Calculated properties

ZnO (P63mc) with As on 6.25% of the Zn sites (2.6×10²¹ cm⁻³), periodic array of neutral dopants, at the undoped r2SCAN lattice, site symmetry m, no spin-orbit coupling by LAK on r²SCAN geometries (remark: not checked against measurements) -> Fermi level above the conduction band edge (undoped host with as many electrons in jellium) 1.746 eV
MgZnO$_2$ (space group 26, Pmc2₁) with an In concentration of 6.6×10²⁰ cm⁻³ on Mg sites (3.12% of them), ordered alloy supercell, periodic charge-neutral doping, pristine r2SCAN lattice constants, SOC not included by LAK on r²SCAN geometries (remark: not checked against measurements) -> Fermi level above the conduction band edge (undoped host with as many electrons in jellium) 0.741 eV
2H-stacked WSe$_2$ (P63/mmc) in which chlorine substitutes for 2.08% of the selenium atoms (impurity density 6.7×10²⁰ cm⁻³), bulk layered material, ordered neutral dopants, lattice constants fixed at pristine r2SCAN+rVV10 values, SOC neglected by HSE06 on r²SCAN+rVV10 geometries (remark: not checked against measurements; the sampled k-points may miss some valleys) -> Fermi level above the conduction band edge (undoped host with as many electrons in jellium) 0.174 eV
Cl_O-doped rutile-type GeO$_2$ (P42/mnm) at 1.04% O-site occupancy (7.5×10^20 cm^-3), periodically doped with neutral impurities, r2SCAN cell parameters from before doping, excluding SOC by r2SCAN (remark: not checked against measurements) -> Fermi level above the conduction band edge (undoped host with as many electrons in rigid bands) 0.896 eV, density of states at the Fermi level (undoped host with as many electrons in rigid bands) 1.5e+21 per eV per cm³